Computed values

monoclinic Ag$_{2}$SeO$_{3}$ (silver(I) selenite) (P2$_{1}$/c, monoclinic), self-trapped hole (STH) / r²SCAN / polaron binding energy 0.44 eV / trap level above the valence band edge 1.26 eV / energy cost of the lattice distortion 0.82 eV / hopping energy barrier E$_{hop}$ 0.24 eV
tetragonal CoPdP (P4/nmm, tetragonal), neutral phosphorus vacancy defect (Vac$_{P}$), P-rich conditions / r²SCAN / E$_{f}$ (unrelaxed) 3.30 eV / change in net magnetic moment 0.0 μ_B
bixbyite diindium trioxide, interstitial fluorine atom (F$_{i}$) / HSE (remark: further charges may be stable) / (0/1-) thermodynamic transition level above the valence band edge 0.85 eV / (0/1-) thermodynamic transition level below the conduction band edge 1.75 eV
alpha-aluminum(III) oxide (R-3c, rhombohedral), complex formed by oxygen-site nitrogen and aluminum-site zirconium (N$_{O}$–Zr$_{Al}$) / HSE (remark: N_O–Zr_Al(+4) may not be converged; the host may rearrange around N_O–Zr_Al(+4)) / net spin moment at charge +4 0 μ_B
tetragonal BaMnBiF (P4/nmm, tetragonal), (103) surface, top layer Ba, then MnBiF, from the bulk band edges / r2SCAN+rVV10 / CBM depth below vacuum 2.42 eV
monoclinic SrSeO$_{3}$ (strontium selenite) (P2$_{1}$/m, monoclinic), oxygen-site nitrogen (N$_{O}$), 2e site, x = 0.83, y = 0.25, z = 0.89, in the growth limit that most favours the defect / r2SCAN with HSE06 band edges / formation energy in the +1 charge state with the Fermi level at the valence band maximum 2.38 eV / formation energy in the 0 charge state with the Fermi level at the valence band maximum 3.86 eV / formation energy in the -1 charge state with the Fermi level at the valence band maximum 5.90 eV
tetragonal Al$_{2}$BiSb (I-42d, tetragonal), interstitial hydrogen atom (H$_{i}$) / r2SCAN+rVV10 with HSE06 band edges / (1+/1-) thermodynamic transition level above the valence band edge 0.33 eV / (1+/1-) thermodynamic transition level below the conduction band edge 0.93 eV
monoclinic Ta$_{7}$Mo (C2/m, monoclinic), (112) surface, top layer Ta$_{7}$Mo, then Ta$_{7}$Mo / r²SCAN / Mo surface-atom displacement along the outward normal, referenced to the slab center -0.16 Å
monoclinic Ba$_{2}$V$_{2}$O$_{7}$ (barium divanadate) (C2/m, monoclinic), (11-1) surface, top layer 2 O, then V, from the bulk band edges / r²SCAN / CBM depth below vacuum 3.38 eV
BaSi7N10 (Pc), N on Si's site, site 2a at 0.42 0.03 0.34, in the growth that favours it most / r2SCAN with HSE06 band edges (remark: further charges may be stable) / formation energy ΔE$_{f}$ with the Fermi level at the center of the bandgap 7.14 eV
CrF5 (Pbcm), (110) surface, ending in F over 2 F, from the bulk band edges / HSE / ionisation energy 10.98 eV
monoclinic BaGaN (C2/m, monoclinic), (20-1) surface, top layer half a plane of Ba, then Ga / r²SCAN / WF 2.85 eV
Mn$_{0.75}$V$_{0.25}$O$_{2}$ (P4$_{2}$/mnm, tetragonal), random solid solution / r2SCAN+U / alloy formation energy relative to the end members -8.3 meV atom⁻¹ / alloy interaction parameter -0.133 eV per shared site / volumetric mass density 5.06 g/cc / volume in excess of the Vegard's law prediction 0.1 %
rhombohedral Ca$_{2}$RhZn$_{3}$ (R-3m, rhombohedral), (01-12) surface, top layer half a plane of Zn, then Ca / r²SCAN / azimuthally averaged tensile surface stress 1.3 N/m
monoclinic Zn$_{2}$Sn$_{2}$SbP$_{3}$ (C2, monoclinic), (001) surface, top layer half a plane of Sb, then Zn / r2SCAN+rVV10 / surface energy γ̄ (mean of top and bottom surfaces) 0.82 J/m2 / E$_{CBM}$ − E$_{SS}$ (lowest unoccupied surface state) 0.46 eV / isotropic part of the mean tensile surface stress 2.1 N/m
ternary skutterudite Rh$_{2}$Ge$_{3}$Se$_{3}$, (11-20) surface, top layer Se, then Ge$_{2}$Se$_{2}$, from the bulk band edges / r²SCAN / ionisation energy 4.81 eV
tetragonal Zn$_{4}$BeS$_{5}$ (I-4m2, tetragonal), (1110) surface, top layer Zn$_{4}$BeS$_{5}$, then Zn$_{4}$BeS$_{5}$, from the bulk band edges / HSE / CBM depth below vacuum 2.98 eV
AgSO3F (P21), self-trapped electron / r²SCAN / polaron binding energy 0.28 eV / level depth from the CBM (E$_{CBM}$ − E) 1.79 eV / energy cost of the lattice distortion 1.51 eV
harmunite (monocalcium ferrite), (100) surface, top layer Ca, then O, from the bulk band edges / HSE / ionisation energy 5.17 eV
monoclinic RbBe$_{2}$P$_{3}$O$_{10}$ (C2/c, monoclinic), oxygen vacancy defect (Vac$_{O}$), 8f site at (0.2, 0.12, 0.6) / r2SCAN with HSE06 band edges (remark: further charges may be stable) / (2+/0) thermodynamic transition level above the valence band edge 2.32 eV / (2+/0) thermodynamic transition level below the conduction band edge 5.28 eV
monoclinic Al$_{2}$Si$_{2}$O$_{7}$ (C2/c, monoclinic), silicon vacancy defect (Vac$_{Si}$) / r2SCAN with HSE06 band edges (remark: further charges may be stable) / (2+/1+) thermodynamic transition level above the valence band edge 1.35 eV / (2+/1+) thermodynamic transition level below the conduction band edge 5.83 eV / (1+/0) thermodynamic transition level above the valence band edge 1.91 eV / (1+/0) thermodynamic transition level below the conduction band edge 5.28 eV / (0/2-) thermodynamic transition level above the valence band edge 3.12 eV / (0/2-) thermodynamic transition level below the conduction band edge 4.06 eV
MgZnSe2 (Cm), interstitial H, in the growth that favours it most / r2SCAN+rVV10 with HSE06 band edges / formation energy ΔE$_{f}$ with the Fermi level at the center of the bandgap 2.01 eV
rhombohedral SnNb(PO$_{4}$)$_{3}$ (R3c, rhombohedral), (11-20) surface, top layer 4 O, then P and 2 P / r²SCAN / surface energy σ 1.37 J/m2
cubic BN (boron nitride) (F-43m, cubic), complex formed by nitrogen-site oxygen and a nitrogen vacancy defect (O$_{N}$–Vac$_{N}$) / HSE (remark: O_N–v_N(-2) can rearrange into a lower defect; O_N–v_N(-2) has rearranged away from the named sites; O_N–v_N can rearrange into a lower defect; at or just beyond a band edge in HSE06) / (0/2-) thermodynamic transition level above the valence band edge 6.13 eV / (0/2-) thermodynamic transition level below the conduction band edge -0.34 eV